Computed values

## Pt$_{2}$Sn (Pnma)
r2SCAN results
bulk modulus: 174 GPa

## Ba$_{5}$Co$_{5}$O$_{14}$ (P$\bar{3}$m1)
r2SCAN+rVV10 results
density: 6.21 g/cm³
energy above competing phases: -2 meV/atom
cohesive energy: 5.30 eV/atom

## MnIn$_{15}$Sb$_{8}$P$_{8}$ (C2)
r2SCANh results
density: 5.27 g/cm³
energy above competing phases: 51 meV/atom

## NbGa$_{2}$ (I4$_{1}$/amd), (116)-oriented surface
RPBE results
adsorption energy of H by RPBE: -0.23 eV
adsorption energy of N by RPBE: -0.73 eV
adsorption energy of H less that of N by RPBE: 0.501 eV